{"formula": "Al2GaB3N6", "sg": "P31m", "xc": "PBEsol", "mean atomic volume [Å3/atom]": 8.3}
{"formula": "InAlGaP2As", "sg": "C2", "xc": "PBEsol", "HV (empirical estimate) [GPa]": 5.919, "longitudinal sound speed in the polycrystalline material [km/s]": 5.455, "isotropic aggregate VS [km/s]": 3.037, "ΘD (elastic) [K]": 355.7}
{"formula": "Ga6Al2AsSb7", "sg": "P3m1", "case": "neutral Ga vacancy (site 5 of 6), 48-atom cell, from the pure elements", "xc": "r²SCAN", "energy of formation [eV]": 2.68}
{"formula": "Na2CdSiSe4", "sg": "I-42m", "case": "(100) facet, film thickness 11.2 Å", "xc": "LDA", "valence band maximum below the vacuum level [eV]": 6.04}
{"formula": "SbP5", "sg": "Cm", "case": "Te incorporated on the P sublattice (Te_{P}) (site 2 of 5), site fraction 1/30", "xc": "r2SCAN+D3(BJ)", "remark": "doubtful", "substitutional energy [eV]": 0.96}
{"formula": "Mg2Y3In", "sg": "P-3m1", "case": "(10-10) surface, 9.1 Å film", "xc": "optB86b-vdW", "electronic density of states near the Fermi level (within about 0.2 eV) [states/eV per atom]": 1.236}
{"formula": "Ag4TeO4S", "sg": "P213", "xc": "MACE-MPA-0 (machine-learned potential)", "ΔEf [eV/atom]": -0.78}
{"formula": "Y4SiSeS2", "sg": "P2/m", "case": "Hf incorporated on the Y sublattice (Hf_{Y}) (next to 3 S, 1 Se and 2 Si), site fraction 1/16", "xc": "BEEF-vdW", "electronic density of states near the Fermi level (within about 0.4 eV) [states/eV per atom]": 0.356}
{"formula": "NbMnAs", "sg": "P-62m", "xc": "PBEsol", "remark": "not the ground state", "net magnetization [Bohr magnetons per atom]": 0.47}
{"formula": "BNbO4", "sg": "F-43m", "xc": "DD-RSH-CAM", "calculated largest spacing between adjacent energy levels near the Fermi level [eV]": 8.682, "calculated E_LUMO − E_HOMO [eV]": 8.682}
{"formula": "NbAuAl", "sg": "P-6m2", "case": "(11-20) facet, film thickness 8.7 Å", "xc": "HSE06", "remark": "doubtful: the smearing may have much effect on the result", "electron work function [eV]": 4.73}
{"formula": "Pb2AuI7", "sg": "P-1", "xc": "HSE06", "ΔEf [eV/atom]": -0.55}
{"formula": "Cu2HfSSe2", "sg": "C2/m", "case": "(001) surface, 19.9 Å film", "xc": "BEEF-vdW", "remark": "doubtful: it includes the strain energy of another functional's geometry", "specific surface energy [J/m2]": 0.40}
{"formula": "CsAsH2", "sg": "Cm", "case": "neutral As vacancy defect (Vac_{As}), supercell size: 48 atoms", "xc": "PBEsol", "remark": "doubtful: the moment doesn't fit the electron count, so bands are partly filled on this k-mesh", "total magnetization of the cell [Bohr magnetons]": 0.500, "maximum local spin moment [Bohr magnetons]": 0.010}
{"formula": "BaPdInGa", "sg": "R3m", "xc": "r²SCAN", "a [Å]": 4.514, "unit-cell edge length c [Å]": 18.36, "D_calc [g cm⁻³]": 6.587, "mean nearest-neighbour distance [Å]": 2.891, "minimum nearest-neighbour distance [Å]": 2.613}
{"formula": "Ta7Se12", "sg": "C2/m", "case": "sheet, 2 layers", "xc": "HISS", "electronic density of states near the Fermi level (within about 0.2 eV) [states/eV per atom]": 0.305}
{"formula": "W2TiMoTe8", "sg": "P1", "case": "neutral Te vacancy defect (Vac_{Te}) (site 3 of 4), 24-site supercell, all Δμ = 0 relative to the elemental phases", "xc": "rVV10", "energy of formation [eV]": 2.81}
{"formula": "V2CrMn", "sg": "Fm-3m", "case": "(110) facet, film thickness 4.0 Å", "xc": "r²SCAN", "mean nearest-neighbour distance [Å]": 2.309, "slab thickness d between the centres of the outermost atoms [Å]": 1.913, "minimum nearest-neighbour distance [Å]": 2.293}
{"formula": "MoSn2", "sg": "I4/mcm", "case": "neutral Mo vacancy defect (Vac_{Mo}), supercell size: 24 atoms", "xc": "MS-B86bl", "electronic density of states near the Fermi level (within about 0.4 eV) [states/eV per atom]": 0.581}
{"formula": "GaAl2P2Sb", "sg": "Cm", "case": "(010) facet, film thickness 8.0 Å", "xc": "optB86b-vdW", "valence band maximum below the vacuum level [eV]": 5.45}
{"formula": "Ir3Co", "sg": "Imm2", "case": "(100) facet, film thickness 4.0 Å", "xc": "PBEsol", "electronic density of states near the Fermi level (within about 0.2 eV) [states/eV per atom]": 1.774, "spin polarisation near the Fermi level [%]": -16.62, "maximum local spin moment [Bohr magnetons]": 1.863}
{"formula": "Mg2Cd2S3Se", "sg": "Cmmm", "case": "neutral S vacancy defect (Vac_{S}) (next to 2 Cd and 4 Mg), 32-site supercell, all Δμ = 0 relative to the elemental phases", "xc": "r2SCAN+D4", "energy of formation [eV]": 3.99}
{"formula": "Bi2SbTe", "sg": "R-3m", "case": "(11-20) facet, film thickness 9.2 Å", "xc": "r²SCAN", "remark": "doubtful: it includes the strain energy of another functional's geometry", "specific surface energy [J/m2]": 0.27}
{"formula": "Hf6ReW2Pt3", "sg": "Cmmm", "xc": "PET-OMat-S (machine-learned potential)", "mean atomic volume [Å3/atom]": 18.2}
{"formula": "Ti2NiAl3", "sg": "P63/mmc", "case": "(10-10) facet, film thickness 13.2 Å", "xc": "HSE12s", "remark": "doubtful", "electron work function [eV]": 4.01}
{"formula": "α-tungsten(VI) oxide", "sg": "P4/ncc", "case": "Cd incorporated on the W sublattice (Cd_{W}), site fraction 1/8", "lab value": "undoped WO3 (P21/c): band gap 2.6 eV", "xc": "HSE06", "remark": "doubtful: the moment doesn't fit the electron count, so bands are partly filled on this k-mesh", "calculated largest spacing between adjacent energy levels near the Fermi level [eV]": 1.085, "calculated E_LUMO − E_HOMO [eV]": 0.000, "total magnetization of the cell [Bohr magnetons]": 1, "maximum local spin moment [Bohr magnetons]": 1.036}
{"formula": "Bi4As2S3", "sg": "P-3m1", "case": "neutral As antisite on the S site (As_{S}) (6-fold site), supercell size: 36 atoms", "xc": "r2SCAN+D3(BJ)", "average outward breathing displacement of the defect's nearest neighbours [Å]": -0.010, "max. displacement of host atoms [Å]": 0.051}
{"formula": "Y2Sb", "sg": "P4/nmm", "case": "(101) facet, film thickness 11.7 Å", "xc": "PBEsol", "specific surface energy [J/m2]": 1.37}
{"formula": "Ca3Sn", "sg": "P63/m", "case": "(0001) facet, film thickness 11.0 Å", "xc": "PBEsol", "calculated band gap [eV]": 0.00}
{"formula": "Mn9SiGe2", "sg": "P-3m1", "xc": "PET-OMat-S (machine-learned potential)", "isotropic aggregate VS [km/s]": 3.008, "ΘD (elastic) [K]": 436.5}
{"formula": "YInO3 (yttrium indium oxide)", "sg": "P63cm", "case": "Ta incorporated on the Y sublattice (Ta_{Y}) (site 2 of 2), site fraction 1/6", "xc": "HSE06", "calculated E_LUMO − E_HOMO [eV]": 0.000}
{"formula": "MgMnSn4", "sg": "Fmmm", "xc": "r²SCAN", "a [Å]": 9.716, "cell length b [Å]": 9.716, "unit-cell edge length c [Å]": 11.78}